otherwise H-terminated Si(001)-(2×1) with rebonded SB steps, reaction SiH2Cl2(g) → SiHCl2* + H* (dissociative adsorption) at the two atoms of the upper terrace's last dimer (bare Si and bare Si), in-plane supercell area 4.73 nm² by HSE06-D3(BJ)//r2SCAN+rVV10 (remark: r2SCAN+rVV10 missed its lab check on barriers) -> energy barrier measured from the adsorbed state 0.18 eV, apparent activation energy (TS relative to the separated reactants) -0.29 eV, reverse activation energy 2.22 eV, maximum uphill energy along the reaction pathway, from any state to any later one 0.18 eV
OH-terminated SiO2(101) (α-cristobalite, single silanols, 4.9 OH nm⁻²), etch step (*O)GeF3 + H2O(g) → *OH + GeF3(OH)(g) (H2O breaking the last Ge-O back bond; once the site has reacted with 2 HF; Ge in place of the reacting Si atom; the site also has a dative bond to *OH), A_cell = 1.63 nm² by HSE06-D3(BJ)//r2SCAN+rVV10 with a ωB97M-V cluster correction (remark: r2SCAN+rVV10 missed its lab check on barriers) -> activation energy Ea with respect to the adsorbed reactant state 1.17 eV, E(TS) − E(separated reactants) 0.33 eV, ΔE‡_rev (adsorbed products → TS) 0.95 eV, max(E_later − E_earlier) over all pairs of states on the reaction pathway, desorption included 1.17 eV
amorphous Si3N4 with 4.3 NH2 and 4.3 NH per nm², reaction N-H* + Ta(NtBu)(NMe2)3 → N-Ta(NtBu)(NMe2)2* + HNMe2 (Ta(NtBu)(NMe2)3 = (tert-butylimido)tris(dimethylamido)tantalum), 1.16 nm² cell by optB88-vdW//r2SCAN+rVV10 (remark: r2SCAN+rVV10 missed its lab check on barriers; crowded by its periodic images; its edge-sharing tetrahedra may be unusually reactive; one patch of a glass that a learned potential made; the slab has a lower form) -> reaction barrier from the adsorbed state 0.57 eV, apparent barrier (transition state vs. separated reactants) -0.78 eV
otherwise hydrogen-covered silicon (001)-(2×1) surface, reaction Br* + H* → HBr(g) (recombinative desorption) at the two atoms of one dimer (Ge-Br and Ge-H), in-plane supercell area 2.36 nm² by r2SCAN+rVV10 (remark: this method missed its lab check on barriers; the saddle may be that of another motion) -> reaction barrier 2.05 eV, ΔE‡_rev (adsorbed products) 0.05 eV, max(Ej − Ei) over all states i and later states j of the reaction path, including the desorbed state 2.40 eV
hydroxyl-covered (-111) face of monoclinic-phase HfO2 with 2.3 singly coordinated and 2.3 bridging OH species per nm², reaction HfCl4 → HfCl3* + Cl*, in-plane cell area 1.31 nm² by ωB97M-V//r2SCAN+rVV10 (remark: r2SCAN+rVV10 missed its lab check on barriers; a higher saddle may lie on the way; other bonds change too) -> reaction barrier from the adsorbed state 0.32 eV, apparent barrier (transition state vs. separated reactants) -2.87 eV